TiAgAl$_{2}$ (space group P$\bar{6}$m2)
functional: PBEsol
K$_{0}$: 115 GPa

ZrRh$_{2}$Au (space group P4/mmm), in the unit cell of ZrRh$_{2}$Cu
functional: rev-vdW-DF2
mean density of states in a window of roughly ±0.2 eV centred on E$_{F}$: 0.738 states/eV per atom
⟨v$_{F}$⟩: 3.462 10⁵ m/s

Rb6Au2IBr3 (space group C2)
functional: PBEsol
total (electronic + ionic) dielectric constant: 5.8

ScPS$_{2}$ (space group Cm)
functional: MGGAC
direction-averaged hole mass m$_{h}$ (harmonic mean): 0.787 m_e

NaAcSbH (space group P-6m2)
functional: DSH+SOC
calculated smallest direct gap: 1.248 eV

AgCuAl (space group P$\bar{3}$m1)
functional: HSE06
calculated band gap E$_{g}$: 0.00 eV

BaS2 (space group Immm)
functional: HSE06
calculated smallest direct gap: 2.539 eV

FePd5 (space group P-62m)
functional: SevenNet-l3i5 (machine-learned potential)
remark: without LO-TO splitting
highest-frequency Γ mode without LO–TO splitting: 204 1/cm